Simulation summary

(001) Ra2PdO3 surface [No. 71], 6.7 Å thick by r²SCAN -> ionization energy 2.09 eV
Tl5Te2Br [No. 140], V_Br×, 32-atom supercell by r²SCAN+rVV10 (remark: doubtful) -> net spin moment of the cell 0.207 μB, largest spin moment on one atom 0.014 μB
(001) Zr2O surface [No. 136], 9.8 Å thick by HSE12s (remark: doubtful: it includes the strain energy of another functional's geometry) -> surface energy 1.87 J/m2
Mg2Cd2S3Se [Cm], (010) surface, 6.2 Å film by sX-LDA -> electron affinity 3.72 eV
(110) NbPdGa surface [No. 107], 8.2 Å thick by r²SCAN -> density of states within about 0.2 eV of the Fermi level 0.633 states/eV per atom
Ta2WMo2S10 [No. 8], 2D slab, 1 monolayer by rVV10 -> cleavage energy 0.49 J/m2
FeCo4Pt6Cu [No. 25] by HSE06 (remark: doubtful: the cell isn't fully relaxed) -> volume 14.1 Å³/atom
WMoGeSi3 [P4mm], neutral Mo-on-W antisite, 24-atom cell by PBEsol -> density of states within about 0.4 eV of the Fermi level 0.156 states/eV per atom
MgMoN2 [P63/mmc], Ir substituting for Mo, 1 in 8 by r²SCAN -> lattice constant a 2.934 Å, lattice constant c 10.53 Å, mean distance from the doped site to its 6 nearest neighbours 2.202 Å, change in volume per atom 1.265 %
Mg3Y3Rh2Zn [No. 189] by HSE06 -> density of states within about 0.2 eV of the Fermi level 0.504 states/eV per atom
Ca3InGa, (001) film, about 8 Å thick ({110} on the underlying tetragonal axes) by r²SCAN -> density of states within about 0.2 eV of the Fermi level 0.708 states/eV per atom
(110) MgSc2Co surface [No. 123], 8.8 Å thick by WC -> calculated band gap 0.00 eV